Calculated properties

SrY4Rh5 intermetallic [P4/mmm, tetragonal] by DFT (r2SCAN) -> product of resistivity and electron mean free path along the least favourable axis 19.4 ×10⁻¹⁶ Ω m²
Ti2Te3 (titanium telluride) [P2_1/m, monoclinic] by r²SCAN+rVV10 (remark: metallic, and in good metals electrons carry most of the heat) -> B/G 1.56, longitudinal elastic wave velocity (v_l) 3.85 km/s, transverse speed of sound 2.26 km/s, average elastic wave velocity v_m 2.51 km/s, Debye temp. 254 K, theoretical minimum κ_L 0.54 W/(m K)
ErMoB3 [P21/m] by DFT (r2SCAN) -> average Bader charge of Er 1.45 e, average Bader charge of Mo 0.69 e, average Bader charge of B -0.72 e
TbRhZn intermetallic [Pnma, orthorhombic] by DFT (r2SCAN) -> reflectance at 450 nm 55 %, reflectance at 550 nm 56 %, reflectance at 633 nm 56 %, reflectance at 650 nm 56 %
Li5ReO6 (lithium rhenium oxide) [C2/m, monoclinic] by DFT (r2SCAN) -> B/G 1.35, longitudinal elastic wave velocity (v_l) 6.02 km/s, transverse speed of sound 3.68 km/s, average elastic wave velocity v_m 4.06 km/s, Debye temp. 591 K, theoretical minimum κ_L 1.8 W/(m K)
chalcopyrite copper gallium sulfide by DFT (r2SCAN) -> m_e* 0.19 m_0 [experimental value: electron mass 0.13 m_e (phase-shift-difference)]
Na5TcO6 (sodium technetium oxide) [C2/m, monoclinic] by DFT (r2SCAN) -> average Bader charge of Na 0.87 e, average Bader charge of Tc 2.72 e, average Bader charge of O -1.18 e
Al3C [R-3m] by DFT (r2SCAN) -> N_3p(E_F) of Al in states/(eV·Al atom) 0.22, N_2p(E_F) of C in states/(eV·C atom) 0.13
Y3Mg3RhAl2 intermetallic [P-62m, hexagonal] by DFT (r2SCAN) -> volume per atom 22.8 Å^3/atom
U2Mn2C3 (uranium manganese carbide) [C2/m, monoclinic] by DFT (r2SCAN) -> n(U 6d) per atom summed over filled states 2.7, n(U 5f) per atom summed over filled states 2.9, occupied U 5f band center relative to the Fermi level -1.23 eV, n(Mn 3d) per atom summed over filled states 5.6, occupied Mn 3d band center relative to the Fermi level -2.87 eV, n(C 2p) per atom summed over filled states 3.0
Sc4Ni5Zn intermetallic [P4/mmm, tetragonal] by DFT (r2SCAN) -> volume per atom 14.8 Å^3/atom
cubic perovskite RbPaO3 by DFT (r2SCAN) -> electric field gradient V_zz at Rb 0.00 ×10²¹ V/m², electric field gradient V_zz at Pa 0.00 ×10²¹ V/m², electric field gradient V_zz at O 0.41 ×10²¹ V/m², EFG asymmetry parameter η at the O site 0.00, size of the O NMR quadrupolar coupling C_Q 0.252 MHz, highest nuclear quadrupole resonance frequency of oxygen 0.075 MHz
Sc3NiZn intermetallic [Cmcm, orthorhombic] by DFT (r2SCAN) -> DOS at E_F 0.70 per eV per atom
BaSrMgZn intermetallic [P4mm, tetragonal] by DFT (r2SCAN) -> σ_abs/V for a small spherical nanoparticle in water at λ = 400–700 nm 33 μm²/μm³, σ_abs/V for a small spherical nanoparticle in water at λ = 700–1350 nm 8.3 μm²/μm³
SrZn3Sn2 intermetallic [C2/m, monoclinic] by DFT (r2SCAN) -> average Bader charge of Sr 1.39 e, average Bader charge of Zn -0.05 e, average Bader charge of Sn -0.62 e
Rh3Ga4 [R-3m] by DFT (r2SCAN) -> n(Rh 4d) per atom summed over filled states 8.4, occupied Rh 4d band center relative to the Fermi level -2.71 eV, n(Ga 4s) per atom summed over filled states 1.0, occupied Ga 4s band center relative to the Fermi level -7.30 eV, n(Ga 4p) per atom summed over filled states 2.0, occupied Ga 4p band center relative to the Fermi level -3.99 eV